Computed values

two-atom system of uncharged V and Rb in free space, pair energy minus the sum of the isolated-atom energies, lowest state found by scalar-relativistic MP2 (remark: not checked against measurements) -> interaction energy (0.35 Å apart) 4075.6 eV, interaction energy (0.4 Å apart) 2783.8 eV, interaction energy (0.45 Å apart) 1967.5 eV, interaction energy (0.5 Å apart) 1439.6 eV, interaction energy (0.6 Å apart) 832.2 eV, interaction energy (0.7 Å apart) 506.0 eV
an isolated pair of neutral Ca and Se atoms, lowest electronic state found, relative to the separate atoms by scalar-relativistic MP2 (remark: not checked against measurements) -> interaction energy (0.9 Å apart) 182.1 eV, interaction energy (1 Å apart) 120.3 eV, interaction energy (1.1 Å apart) 79.34 eV, interaction energy (1.2 Å apart) 52.40 eV, interaction energy (1.4 Å apart) 24.29 eV, interaction energy (1.5 Å apart) 16.40 eV
an isolated pair of neutral Hg and Tl atoms, lowest electronic state found, relative to the separate atoms by scalar-relativistic LDA (remark: not checked against measurements) -> interaction energy (1 Å apart) 402.8 eV, interaction energy (1.1 Å apart) 259.5 eV
two-atom system of uncharged F and Sb in free space, pair energy minus the sum of the isolated-atom energies, lowest state found by scalar-relativistic MP2 (remark: not checked against measurements) -> interaction energy (1.8 Å apart) -3.978 eV
an isolated pair of neutral Al and In atoms, lowest electronic state found, relative to the separate atoms by scalar-relativistic Hartree-Fock (remark: not checked against measurements) -> interaction energy (1.8 Å apart) 5.099 eV, interaction energy (2 Å apart) 2.041 eV, interaction energy (2.2 Å apart) 0.533 eV, interaction energy (2.4 Å apart) -0.108 eV
two-atom system of uncharged Ar and Co in free space, pair energy minus the sum of the isolated-atom energies, lowest state found by scalar-relativistic MP2 (remark: not checked against measurements) -> interaction energy (0.2 Å apart) 9218.9 eV, interaction energy (0.25 Å apart) 5756.8 eV, interaction energy (0.35 Å apart) 2505.7 eV, interaction energy (0.4 Å apart) 1740.8 eV, interaction energy (0.45 Å apart) 1255.8 eV, interaction energy (0.5 Å apart) 935.7 eV
an isolated pair of neutral P and Cd atoms, lowest electronic state found, relative to the separate atoms by scalar-relativistic r2SCAN (remark: not checked against measurements) -> interaction energy (0.25 Å apart) 7751.5 eV, interaction energy (0.3 Å apart) 5154.2 eV, interaction energy (0.35 Å apart) 3583.2 eV, interaction energy (0.4 Å apart) 2515.1 eV, interaction energy (0.45 Å apart) 1806.0 eV, interaction energy (0.5 Å apart) 1331.4 eV
an isolated pair of neutral Li and Kr atoms, lowest electronic state found, relative to the separate atoms by scalar-relativistic PBE0 (remark: not checked against measurements) -> interaction energy (2.4 Å apart) 0.259 eV, interaction energy (2.6 Å apart) 0.168 eV, interaction energy (2.8 Å apart) 0.117 eV, interaction energy (3 Å apart) 0.083 eV, interaction energy (3.25 Å apart) 0.053 eV
two-atom system of uncharged Mo and Te in free space, pair energy minus the sum of the isolated-atom energies, lowest state found by scalar-relativistic MP2 (remark: not checked against measurements) -> interaction energy (0.8 Å apart) 620.4 eV, interaction energy (0.9 Å apart) 391.3 eV, interaction energy (1 Å apart) 256.6 eV, interaction energy (1.1 Å apart) 170.6 eV, interaction energy (1.2 Å apart) 113.4 eV, interaction energy (1.3 Å apart) 75.41 eV
two-atom system of uncharged Ca and Zn in free space, pair energy minus the sum of the isolated-atom energies, lowest state found by scalar-relativistic CCSD(T) (remark: not checked against measurements) -> interaction energy (0.2 Å apart) 11116.9 eV, interaction energy (0.25 Å apart) 6787.5 eV, interaction energy (0.35 Å apart) 2963.5 eV, interaction energy (0.4 Å apart) 2107.7 eV, interaction energy (0.45 Å apart) 1546.8 eV, interaction energy (0.5 Å apart) 1119.1 eV
two-atom system of uncharged Ne and Ti in free space, pair energy minus the sum of the isolated-atom energies, lowest state found by scalar-relativistic PBE0 (remark: not checked against measurements) -> interaction energy (2.6 Å apart) 0.197 eV, interaction energy (2.8 Å apart) 0.145 eV
two-atom system of uncharged Co and Cu in free space, pair energy minus the sum of the isolated-atom energies, lowest state found by scalar-relativistic CCSD(T) (remark: not checked against measurements) -> interaction energy (0.25 Å apart) 8301.0 eV, interaction energy (0.3 Å apart) 5371.2 eV, interaction energy (0.35 Å apart) 3672.7 eV, interaction energy (0.4 Å apart) 2529.9 eV, interaction energy (0.45 Å apart) 1727.4 eV, interaction energy (0.5 Å apart) 1205.7 eV